Within r2SCANh, Se replacing As (SeAs) (site 1 of 2) in Al3AsP2 [P1, No. 1] (1 in 4) (remark: doubtful) is found to have a net spin moment of the cell of 0.000 μB and a largest spin moment on one atom of 0.000 μB.
CGe5Si5Sn [Cm, No. 8] was studied in PBE, where its volume equals 21.0 Å³/atom.
ordered Sn0.25Si0.25Ge0.5 [P-4m2, No. 115] was studied in PBEsol, where its volume equals 24.7 Å³/atom.
ordered Mg0.8Cd0.2O [Immm, No. 71] was studied in PBE+D3, where its calculated band gap equals 2.21 eV.
Within MACE-MPA-0 (machine-learned potential), HfO8Si2Sn [Cm, No. 8] is found to have a volume of 11.4 Å³/atom.
A (001) slab of CoNi4 [C2/m, No. 12] (15.7 Å film) was studied in r2SCAN, where its density of states within about 0.2 eV of the Fermi level equals 1.178 states/eV per atom, its spin polarisation near the Fermi level equals -75.94 % and its largest spin moment on one atom equals 1.903 μB.
A neutral Si-on-Mn antisite (SiMn) in LaMn2Si2 [I4/mmm, No. 139] (25-atom cell, from the pure elements) was studied in PET-OMat-S (machine-learned potential), where its defect formation energy equals 0.59 eV.
Within BLYP, a neutral O vacancy defect (VO) (next to 2 Ir and 1 Ti) in IrO4Ti [Cmmm, No. 65] (24-atom cell) is found to have a density of states within about 0.4 eV of the Fermi level of 0.448 states/eV per atom.
Within LDA, a (001) slab of rock-salt InN [Fm-3m, No. 225] (9.3 Å film) (remark: doubtful: it includes the strain energy of another functional's geometry) is found to have a surface energy of 1.07 J/m2.
Within PBE, a (110) slab of chalcopyrite CuGaSe2 (13.8 Å film) is found to have an electron affinity of 4.15 eV. Experiment gives CuGaSe2 (I-42d) an electron affinity of 4 eV.
Within PBE, a (010) slab of GeNiPdSi [P21/m, No. 11] (5.2 Å film) is found to have a density of states within about 0.2 eV of the Fermi level of 0.396 states/eV per atom.
Within revPBE, a neutral Cu interstitial in MgCd4ZnS6 [P3m1] (36-atom cell, from the pure elements) (remark: doubtful: it includes the strain energy of another functional's geometry) is found to have a defect formation energy of 2.52 eV.
CsKCd2Cl6 [Fm-3m] was studied in PBEsol, where its mean electron mass equals 0.24 m_e.
ordered Cd0.25Zn0.75O [Cm, No. 8] was studied in SevenNet-0 (machine-learned potential), where its volume equals 13.5 Å³/atom.
The (010) surface of HfZrO4 [P21/m] (5.4 Å film) was studied in HSE06, where its electron affinity equals 2.18 eV.
A (010) slab of PtSi2Zr [Pmn21, No. 31] (11.5 Å film) was studied in r2SCAN, where its work function equals 3.73 eV.